- trigonal HfSn2S5Se (No. 156): r2SCAN+D3(BJ) a 3.676 Å, c 17.95 Å, crystallographic density Dx 5.181 g cm⁻³, average nearest-neighbor distance 2.577 Å